Simulation summary

When the N-vacancy pair (N_As–V_Ga) in zinc blende GaAs (charge -1, spin 1, about Cs symmetry, nucleus: As with 3 Ga at 2.44 to 2.46 Å, with the most spin, mean of 2 alike) is calculated with PBEsol on HSE06 geometries, the arsenic-75 quadrupolar coupling constant CQ is 26.7 MHz and the Voronoi atomic spin population ρ is 0.302 electrons.